DFT results

Within r²SCAN, the Ru-doped Σ13 (431)[-111] symmetric tilt GB in fcc Cu (GB solute coverage = 1.02 atoms nm⁻²) (remark: this method missed its lab check) is found to have a segregation energy from its most stable site in bulk Cu (negative if bound) (most stable site) of -0.12 eV. Co diffusion along the coincidence interface of Cu(111) with Ta-terminated trigonal Ta2N(0001) (periodic interface cell with 13:9 surface cells, 13.9° between the lattices, Ta2N strain -1.2% × -1.2%) was studied in r²SCAN (remark: this method missed its lab check; an idealized interface), where its segregation energy from its most stable site in bulk Cu (negative if bound) equals -0.28 eV.